| Formula | System | Functional | Remark | Net s spin on the atom (in its PAW sphere) [electrons] | Net p spin on the atom (in its PAW sphere) [electrons] | Net d spin on the atom (in its PAW sphere) [electrons] |
|---|---|---|---|---|---|---|
| amorphous Ga-Zn oxide (Ga:Zn = 5:1) | Ga atom (neighbours O at 1.84, 1.86, 1.86 and 1.86 Å; nearest metal Ga at 2.75 Å; 4.21 Å from the defect) at an O vacancy with one H 2.3 Å away (charge 0; as H on metal; the missing O was bonded to 3 Ga; the metals nearest to the vacant site are Ga at 1.6 Å, Ga at 1.7 Å, Ga at 1.9 Å, Zn at 3.2 Å and Ga at 3.3 Å) | r2SCAN | a learned potential made the glass; this form is never the stable one in HSE06 | 0.004 | 0.003 | 0.000 |